Computed values

| compound | symmetry | system | method | remark | result |
|---|---|---|---|---|---|
| a 2-atom W cluster on bare Si(100), with buckled dimers (p(2×2)) | - | lowest flat-lying form | r²SCAN+rVV10 | may include a change of the surface itself | shortest W-W bond length in the cluster 2.33 Å; d_min to surface Si 2.53 Å; q_B(cluster) 0.87 e; cluster-projected net spin moment, Hirshfeld scheme 1.0 μB; E_adh, frozen free-cluster reference (positive = bound) 8.61 eV |
| amorphous In-Ga-Zn oxide (In:Ga:Zn = 5:1:3) | - | Zn atom (bonded to 4 O at 1.93 to 2.09 Å), defect-free, quenched sample 2 | r²SCAN with semicore states | such values missed their lab check; a learned potential made the glass | electric quadrupole interaction constant C_Q(⁶⁷Zn) 25.6 MHz |
| free-standing (011) slab of monoclinic (P21/c) HfO₂ with 7 cation layers | - | bare | one-shot HSE06 on r²SCAN+rVV10 orbitals and geometries | not checked against measurements; the k-mesh can miss a band edge | ionization potential (IP) at the face with the higher vacuum level 7.25 eV; ionisation energy I measured to the lower of the slab's two vacuum levels 6.76 eV; electron affinity (EA) at the higher-vacuum-level face 2.08 eV; depth of the conduction band minimum below the lower of the two surface vacuum levels 1.59 eV; theoretical E_gap (counting any surface states) 5.17 eV |
| CH₃CH(ads) → CH₂CH(ads) + H(ads) on Al-terminated Al₃Ti(110) | - | - | harmonic transition-state theory on r²SCAN+rVV10//rev-vdW-DF2 | the same calculation in rev-vdW-DF2 missed its lab check on barriers | log10(k_f/s⁻¹) at 200 °C 2.2; log10(k_f/s⁻¹) at 300 °C 4.0; log10(k_f/s⁻¹) at 400 °C 5.2; log10 of the reverse rate constant in s⁻¹ at 300 °C, per site at unit coverages 6.9 |
| silver (Ag) | #225 | cleavage on the (100) plane, cut between atomic planes 2.05 Å apart | r²SCAN | - | cleavage stress σ at an opening of 0.15 Å (unrelaxed) 6.63 GPa; cleavage stress σ at an opening of 0.3 Å (unrelaxed) 10.4 GPa; cleavage stress σ at an opening of 0.45 Å (unrelaxed) 12.1 GPa; cleavage stress σ at an opening of 0.6 Å (unrelaxed) 12.5 GPa; cleavage stress σ at an opening of 0.8 Å (unrelaxed) 11.9 GPa; cleavage stress σ at an opening of 1.05 Å (unrelaxed) 10.2 GPa |
| a-Ga-Zn-O (cation ratio Ga:Zn = 2:1) | - | H atom (of a hydroxyl; nearest O at 0.984 and 1.88 Å; its O has Zn at 1.94 Å (which has 4 O), Zn at 2.03 Å (3 O), Zn at 2.10 Å (4 O)) at interstitial H (charge -1; as a hydroxyl; nearest metals Zn at 2.6 Å, Zn at 2.6 Å, Zn at 2.6 Å, Zn at 2.7 Å and Zn at 2.7 Å) | r²SCAN | such values missed their lab check, which had only other elements; a learned potential made the glass; metals trap two of the electrons, and in HSE06 such forms are almost never as stable as charge +1; includes a lasting rearrangement of the glass | electric quadrupole coupling constant C_Q of the ²H nucleus 0.235 MHz; quadrupolar asymmetry parameter η_Q 0.01 |
| gaseous WOCl4(AsH3) | - | name: (arsine)tetrachlorooxotungsten | ωB97X-D3(BJ) | - | smallest Cl–W–Cl bond angle 88 °; max. bond angle Cl-W-Cl 160 °; chlorine–tungsten–oxygen angle 100 ° |
| dissociation of adsorbed SiHF₃ into adsorbed SiF₃ and H on W(110) | - | - | harmonic transition-state theory on RPBE//rev-vdW-DF2 | it probably has a faster way to split; no saddle was found on the path | log10 of the reverse rate constant in s⁻¹ at 300 °C, per site at unit coverages 2.7; log10 of the reaction probability per incident gas molecule at 300 °C -3.7 |
| the gas-phase dissociative ionization e⁻ + AlHBr2 → AlHBr + Br⁺ + 2 e⁻ | - | - | PBE0-D3(BJ)//ωB97X-D3(BJ) | not checked against measurements | reaction threshold energy from thermochemistry at 0 K 15.96 eV |
| N vacancy near the interface of SiO₂ on the polar faces of Al₀.₂₅Ga₀.₇₅N | - | 1.3 Å into the Al0.25Ga0.75N from interface 1, the metal face, (0001), of Al0.25Ga0.75N against SiO2, total charge +1, reaction: the N vacancy + H2 → 2 H on its cations | HISS + transition-state theory with a kT/h prefactor | one path at one site in one model; not checked against measurements | log10 of the ZPE-corrected forward rate constant in s⁻¹ at 125 °C -2.6; log10 of the ZPE-corrected forward rate constant in s⁻¹ at 400 °C 4.0; log10(k_reverse [s⁻¹]) at 125 °C, incl. ZPE -10.6; log10(k_reverse [s⁻¹]) at 400 °C, incl. ZPE -0.8 |
| amorphous Ga-Zn oxide (Ga:Zn = 1:1) | - | O atom (bonded to 1 Ga and 2 Zn; 2.99 Å from the defect) (the higher in coupling of 2 such) at an O vacancy holding one H (charge -1; as H on metal; the missing O was bonded to 2 Ga and 2 Zn; nearest metals Zn at 1.9 Å, Ga at 2.1 Å, Ga at 2.1 Å, Zn at 2.2 Å and Zn at 3.2 Å) | LAK on r²SCAN geometries | such values missed their lab check; a learned potential made the glass; metals trap two of the electrons, and in HSE06 such forms are almost never as stable as charge +1 | ¹⁷O C_Q 5.84 MHz |
| aqueous reaction of HF₂⁻ with [B(OH)₃-OSiH₃]⁻ (a cluster representing borosilicate glass) that breaks the B–O bond | - | 3 further explicit waters, etchant at 1 mol/L, dissociative path | ωB97M-V/SMD//B3LYP-D4 | this method missed its lab check; continuum solvation is poor at so high a charge | gas-phase electronic contribution to ΔG‡ at 25 °C 186.1 kJ/mol; solvation contribution to the Gibbs free energy of activation (implicit solvent, 25 °C) -206.6 kJ/mol; ZPE part of the Gibbs barrier (25 °C) 7.9 kJ/mol; ΔH_therm contribution to ΔG‡(25 °C) -1.6 kJ/mol; −TΔS‡ at 25 °C 56.0 kJ/mol |